## MoBr2* → MoBr* + Br* on the Mo/N-terminated β-Mo2N(001) surface
rev-vdW-DF2 results
Mo-Br separation at the saddle point for the dissociating bond: 3.19 Å
magnitude of the imaginary frequency at the transition state in the rigid-slab approximation: 58 1/cm
Bader charge on the adsorbate in the transition state (net): -0.70 e
ZPE correction to the forward barrier: -0.01 eV